Calculated properties

r2SCAN+rVV10 predicts that C16H14N2O10 (space group P-1) has a formation energy of -0.50 eV per atom. r2SCAN gives Ti2Ta2Nb3 (space group C2/m) a lightness (L*) of 77, a CIELAB a* of 6, a CIE b* of 2 and a C* (CIELAB color) of 6. r2SCAN+U+rVV10 predicts that saltonseaite (K3NaMnCl6) has a m_n* parallel to the (001) plane of 34 mₑ and a m_e*[001] of 34 mₑ. r2SCAN+U gives Fe2V3Sb(PO4)6 (space group P1) a single-crystal elastic constant C11 of 223 GPa, a single-crystal elastic constant C12 of 108 GPa, a single-crystal elastic constant C13 of 97.1 GPa, a single-crystal elastic constant C22 of 237 GPa, a single-crystal elastic constant C23 of 103 GPa and a single-crystal elastic constant C33 of 214 GPa. r2SCAN gives NbWMo4 (space group Cmmm) a σ_abs/V for a small spherical nanoparticle in water at λ = 400–700 nm of 9.6 μm²/μm³ and a σ_abs/V for a small spherical nanoparticle in water at λ = 700–1350 nm of 4.1 μm²/μm³. r2SCAN shifted to the HSE06 gap gives GaAlTeO6 (space group P42nm) a direct absorption onset at α = 1 μm⁻¹ of 4.54 eV, a calculated E_onset − E_g of 0.85 eV, a direct absorption onset at α = 10 μm⁻¹ of 5.59 eV, an absorption coefficient at 589 nm from direct transitions of 0.00 per μm and a η_max of an ideal 0.5 μm thick solar cell (direct transitions only) of 0.0 %. r2SCAN gives CaYCuS3 (space group Pnma) an effective electron mass in the b direction of 0.34 mₑ, an electron effective mass m_e* along the a direction of 1.0 mₑ and a m_e*[001] of 2.7 mₑ. r2SCAN gives Zr6TaRh5 (space group Immm) a N_4d(E_F) of Zr in states/(eV·Zr atom) of 0.66, a N_5d(E_F) of Ta in states/(eV·Ta atom) of 0.73 and a N_4d(E_F) of Rh in states/(eV·Rh atom) of 0.66. r2SCAN+rVV10 gives BaAgS2 (space group P4/mmm) a silver electric field gradient (V_zz) of 7.43 ×10²¹ V/m², an asymmetry parameter η of the Ag EFG tensor of 0.00, a barium electric field gradient (V_zz) of -4.25 ×10²¹ V/m², an asymmetry parameter η of the Ba EFG tensor of 0.00, a modulus of the barium nuclear quadrupole coupling e²Qq/h of 24.3 MHz and a highest ν_NQR(Ba) of 12.1 MHz. HSE06 predicts that ZnGeF6 (space group Fm-3m) has a calculated minimum vertical gap between the valence and conduction bands of 6.94 eV and a calculated band gap with SOC of 6.93 eV. r2SCAN predicts that Ca2Ni4PdAs3 (space group P-4m2) has a bulk elastic modulus of 116 GPa. r2SCAN+rVV10 gives Ac2GeTe (space group R-3m) a reflectance at 450 nm of 33 %, a reflectance at 550 nm of 27 %, a reflectance at 633 nm of 31 % and a reflectance at 650 nm of 32 %. r2SCAN+rVV10 gives Bi2Te (space group P-3m1) an interband part of Im ε(ω) at a photon energy of 3 eV of 14 and an interband part of Im ε(ω) at a photon energy of 5 eV of 2.7. r2SCAN+rVV10 gives Rb2BrF (space group P4/nmm) a volume of 31.6 Å³ per atom. r2SCAN+rVV10 shifted to the HSE06 gap predicts that K2CdSnCl6 (space group R3) has a refractive index n (λ → ∞) of 1.87, an ion-clamped dielectric constant of 3.48, a RI at 589 nm of 1.94, a birefringence in the long-wavelength limit of 0.022, a double refraction for 589 nm light of 0.023 and an Abbe's number of 15. r2SCAN+rVV10 gives Li3TaS4 (space group P-43m) an energy offset between the first and second valence bands of 0.00 eV. r2SCAN+rVV10 gives Ga2TeSe2 (space group I41md) a Pugh ratio (K/G) of 1.41, a P-wave velocity V_P of 3.31 km/s, a transverse wave speed c_T of 2.00 km/s, a Debye velocity of 2.21 km/s, a Θ_D of 216 K and a minimum lattice contribution to the thermal conductivity of 0.44 W m-1 K-1. r2SCAN+rVV10 predicts that Sr2Pd3Bi4 (space group Fmmm) has a N_4d(E_F) of Sr in states/(eV·Sr atom) of 0.39, a N_4d(E_F) of Pd in states/(eV·Pd atom) of 0.23, a N_6s(E_F) of Bi in states/(eV·Bi atom) of 0.029 and a N_6p(E_F) of Bi in states/(eV·Bi atom) of 0.56. r2SCAN+rVV10 predicts that CsLiO (space group Cmce) has an electron effective mass m* (in-plane) of 0.61 mₑ, a m_e* (DOS) of 1.2 mₑ, an effective density of states for electrons at T = 300 K of 3.1e+19 cm⁻³, an energy difference between the first and second conduction bands of 0.19 eV, an effective mass (holes) of 4.2 mₑ and a hole effective mass parallel to the layers of 3.1 mₑ. HSE06 predicts that ordered AgInSe0.5S1.5 (space group C2) has a calculated minimum vertical gap between the valence and conduction bands of 1.35 eV and a calculated band gap with SOC of 1.34 eV. r2SCAN gives La2MnRhSi4 (space group Amm2) a N(E_F) of 0.43 per eV per atom. r2SCAN gives Fe4Ni3Pt4 (space group Immm) a Fe 3d electron count per atom (filled states) of 6.5, a centre of gravity of the occupied Fe 3d states with respect to the Fermi energy of -3.35 eV, a Ni 3d electron count per atom (filled states) of 8.8, a centre of gravity of the occupied Ni 3d states with respect to the Fermi energy of -1.99 eV, a Pt 5d electron count per atom (filled states) of 9.0 and a centre of gravity of the occupied Pt 5d states with respect to the Fermi energy of -3.88 eV. r2SCAN shifted to the HSE06 gap + spin-orbit coupling predicts that chloropyromorphite (Pb5(PO4)3Cl) has an index of refraction at 589 nm for light polarized perpendicular to the c-axis of 2.09 and a refractive index n in the crystallographic c direction at λ = 589 nm of 2.10. Measurements on Pb5(PO4)3Cl (P63/m) find a refractive index of 2.05 (pyromorphite, single crystal, at 589 nm, in the basal plane, 298 K) and a refractive index of 2.048 (apatite, at 589 nm, along c). r2SCAN+rVV10 predicts that C12H8O4N2 (space group P-1) has a m_e* (DOS) of 1.6 mₑ, an effective density of states for electrons at T = 300 K of 5.2e+19 cm⁻³, an energy difference between the first and second conduction bands of 0.92 eV, an effective mass (holes) of 5.5 mₑ, a density of states effective mass of holes of 7.9 mₑ and an effective density of states in the valence band at 300 K of 5.6e+20 cm⁻³. r2SCAN predicts that CaIrO3-type MgGeO3 has a bulk elastic modulus of 189 GPa. In the lab, MgGeO3 (ilmenite, R-3) shows a bulk modulus of 195 GPa (diamond-anvil powder XRD). r2SCAN gives InS2BrO8 (space group C2/m) an In 5s electron count per atom (filled states) of 0.5, a normalized first moment of the occupied In 5s projected density of states about the VBM of -9.23 eV, an In 5p electron count per atom (filled states) of 0.8, a normalized first moment of the occupied In 5p projected density of states about the VBM of -7.34 eV, a S 3p electron count per atom (filled states) of 1.2 and a normalized first moment of the occupied S 3p projected density of states about the VBM of -7.21 eV. r2SCAN gives La3RhGe2 (space group Pnma) a Ge 4s electron count per atom (filled states) of 1.4, a centre of gravity of the occupied Ge 4s states with respect to the Fermi energy of -8.07 eV, a Ge 4p electron count per atom (filled states) of 3.0 and a centre of gravity of the occupied Ge 4p states with respect to the Fermi energy of -1.83 eV. r2SCAN gives NiTa8Se8 (space group Pnma) a formation energy of -0.75 eV per atom. r2SCAN gives TiCrNi14 (space group P4/mmm) a N(E_F) of 1.17 per eV per atom. r2SCAN+U+rVV10 shifted to the HSE06 gap gives CsCdMnCl6 (space group C2) a refractive index at 589 nm at 35° to the c axis of 1.75, a real part of the refractive index at 589 nm with the electric field 39° off the a axis of 1.97 and a n (E ∥ b, λ = 589 nm) of 2.03. r2SCAN+U predicts that MnGa2F6 (space group C2/c) has an electron effective mass m* of 0.87 mₑ. r2SCAN gives Ba2Ag7In12 (space group P-6) a plasma frequency of 3.69 eV, a root mean square (RMS) electron velocity on the Fermi surface of 5.83 ×10⁵ m/s, a λ × ρ_0 of 22.3 ×10⁻¹⁶ Ω m², a lowest Drude plasma frequency of 3.27 eV, a plasma frequency along the direction where it is highest of 4.42 eV and a resistivity × MFP along the best axis of 15.9 ×10⁻¹⁶ Ω m².